Formula  Symmetry  Case  Method  Result
sodium calcium copper arsenide NaCaCu$_2$As$_2$  P$\bar{3}$m1  -  r2SCAN meta-GGA  resistivity at 300 K 13.3 μΩ cm
BrLaS  P$\bar{6}$2m  -  HSE06 hybrid DFT  calculated least direct gap 2.42 eV
cubic BaNbO$_3$  -  -  PBE0  formation energy -2.91 eV per atom
KNa2GaO3  Pnma  -  r2SCAN meta-GGA  volume 14.4 Å³ per atom
ordered GeSb$_{0.5}$P$_{1.5}$  Pnma  -  r2SCANh  net magnetic moment 0.00 μB per atom
PrBi2AuO4  P4/mmm  -  r2SCAN, at 0 K, by one route  spontaneous polarisation 0.0 μC/cm²
potassium barium bismuth oxide KBaBi$_2$O$_6$  I$\bar{4}$2m  -  r2SCAN+rVV10  least plasma energy over polarisations 3.84 eV; share of sunlight that a flat surface absorbs 58 %; plasmonic quality −ε1/ε2 at 633 nm 0.00; reflectance at 633 nm 6 %
N3O5F  P1  -  r2SCAN+D4  density 1.93 g/cm³; energy above competing phases 39 meV/atom
LiLaSe₂  I4₁/amd, No. 141  -  r2SCAN+rVV10  formation energy -1.95 eV per atom
Ba2SiH6  P3m1  -  r2SCAN with independent particles and r2SCAN's gap  electronic permittivity by independent particles 4.49; spread of the onset of absorption between polarisations 0.42 eV
H$_5$Na$_5$O$_4$  C2  -  r2SCAN meta-GGA  volume 10.3 Å³ per atom
barium palladium oxide BaPdO$_2$  P4/mmm  -  r2SCAN meta-GGA  formation energy -1.76 eV per atom
KScO2  R-3m  -  r2SCAN+rVV10  calculated Kane energy of the transition across the least direct gap 1.12 eV
InS$_2$Tl-III  P6$_3$/mmc  -  r2SCAN meta-GGA  density 6.59 g/cm³; energy above competing phases -22 meV/atom; cohesive energy 3.29 eV/atom
HK$_2$NbO$_4$  Cm  gap: HSE06, wavelength: 589, thickness: 500  r2SCAN with independent particles and HSE06's gap, at long wavelengths  long-wave refractive index by independent particles 1.89; long-wave birefringence by independent particles 0.068
C$_6$K$_2$RhSb$_2$  P$\bar{3}$m1  -  r2SCAN meta-GGA  phonon-limited resistivity at 300 K along the best direction in r2SCAN 16.54 μΩ cm; ratio of the highest to the lowest resistivity by direction in r2SCAN 95.24; phonon-limited resistivity at 77 K by Ziman's formula in r2SCAN 5.11 μΩ cm; rise of the phonon-limited resistivity with temperature at 300 K in r2SCAN 0.379 % per K; Drude lifetime of the electrons at 300 K in r2SCAN 16.0 fs; plasma energy in r2SCAN 3.52 eV